Formula  Space group  Case  Functional  Remark  Result
ZrO2  Pca21  interstitial Cu  hybrid DFT (HSE06)  this charge state isn't settled  distance from the Cu atom to its nearest neighbour, O (charge -2) 2.03 Å; distance from the Cu atom to its nearest neighbour, O (charge -3) 2.01 Å
an isolated pair of neutral P and Kr atoms  -  lowest electronic state found, relative to the separate atoms  scalar-relativistic Hartree-Fock  not checked against measurements  interaction energy (0.5 Å apart) 1113.4 eV; interaction energy (0.6 Å apart) 625.3 eV; interaction energy (0.7 Å apart) 379.1 eV; interaction energy (0.8 Å apart) 247.1 eV; interaction energy (0.9 Å apart) 168.9 eV; interaction energy (1 Å apart) 116.9 eV